Calculated properties

wurtzite AlN (P63mc), O on N's site next to a vacancy of Al, charge 0, spin 1, about Cs symmetry, nucleus: Al with 4 N at 1.88 to 1.89 Å, 1.88 Å from the atom with the most spin, mean of 2 alike by hybrid DFT (HSE06) → ²⁷Al C_Q 3.14 MHz, η 0.54, N↑ − N↓ in the atom's Voronoi cell 0.004 electrons, net s-electron spin within the atom's projector augmented-wave sphere -0.003 electrons, p-projected spin magnetization within the atom's PAW sphere -0.003 electrons, d-orbital spin population in the atom's PAW sphere 0.005 electrons